Simulation summary

| crystal | space group | case | theory | remark | result |
|---|---|---|---|---|---|
| ordered Si1.5Ge0.5C | P2_1 | N incorporated on the C sublattice (NC) (site 1 of 2), 1 of 8 replaced | GGA-PBE | doubtful: it includes the strain energy of another functional's geometry | ΔE_sub -0.28 eV |
| ordered WSe1.5Te0.5 | C2/m | - | GGA-PBE | doubtful: it includes the strain energy of another functional's geometry | formation enthalpy -0.40 eV atom⁻¹ |
| NiCuSe2S2 | P2/m | - | GGA-PBE | doubtful: it includes the strain energy of another functional's geometry | formation enthalpy -0.08 eV atom⁻¹ |
| SnSSe | P2/m | sheet, 2 layers | PBE+D3(BJ) | - | theoretical minimum direct energy gap 0.959 eV |